Calculated properties

We ran ωB97M-V//r2SCAN+rVV10 on NH2 adsorbed on amorphous SiO2 with 4.1 Si-CH3 per nm² (coverage 0.69 per nm², intact) (remark: not checked against measurements; one small patch, and a learned potential made the glass) and found that its E$_{ad}$ (negative values indicate attraction to the surface) is -0.36 eV. When HI on Si(100)(2×1) with a single OH and a single H on each dimer, the OH groups aligned on one side of the row (coverage 0.85 per nm², intact) is calculated with HSE06-D3//r2SCAN+rVV10 (remark: not checked against measurements; at best metastable, as a reacted form is lower in r2SCAN+rVV10), the E$_{ad}$ (negative values indicate attraction to the surface) is -0.39 eV. When atomic O adsorbed on amorphous HfO2 with 6.7 F per nm² (coverage 0.84 per nm²) is calculated with ωB97M-V//r2SCAN+rVV10 (remark: not checked against measurements; one small patch, and a learned potential made the glass; the surface is metastable, as it has a lower form; a bond of the surface opens), the E$_{ad}$ (negative values indicate attraction to the surface) is -2.27 eV and the adsorption energy referenced to half a gas-phase O$_2$ molecule is 0.41 eV.